Computed values

| Compound | System | Theory | Remark | Result |
|---|---|---|---|---|
| an isolated pair of neutral Cl and Ga atoms | lowest electronic state found, relative to the separate atoms | scalar-relativistic CCSD(T) | not checked against measurements | interaction potential at an internuclear distance of 0.5 Å 1030.3 eV; interaction potential at an internuclear distance of 0.6 Å 562.3 eV; interaction potential at an internuclear distance of 0.7 Å 316.0 eV; interaction potential at an internuclear distance of 0.8 Å 189.6 eV; interaction potential at an internuclear distance of 0.9 Å 119.9 eV; interaction potential at an internuclear distance of 1 Å 77.93 eV |
| isolated neutral C–W diatomic system | state: lowest found, energy reference: free atoms | scalar-relativistic r2SCAN | not checked against measurements | interaction potential at an internuclear distance of 0.5 Å 674.2 eV; interaction potential at an internuclear distance of 0.6 Å 374.6 eV; interaction potential at an internuclear distance of 0.7 Å 213.5 eV |